DFT results

According to derived from strained cells' stresses (r²SCAN), Li3PbSb3Te7 (R3) (temperature: 600, bands: hse06, carriers: electrons, doping: 19) has a longitudinal speed of sound of 2.7 km/s.

According to derived from strained cells' stresses (r²SCAN+rVV10), CsPbP (P63mc) (temperature: 600, bands: hse06, carriers: holes, doping: 19) has a longitudinal speed of sound of 2.8 km/s.